DFT results

Ba₃HfTi₂O₉ in P3̄m1, Sb_{Ti} defect, substituted fraction x = 1/6; r²SCAN+D3(BJ); net spin magnetization integrated over the cell 1 μB; maximum local spin moment 0.182 μB
InAl₃P₃Sb in R3m, neutral Va_{In} defect, 32-atom supercell; r²SCAN+rVV10 (remark: doubtful); net spin magnetization integrated over the cell 1.074 μB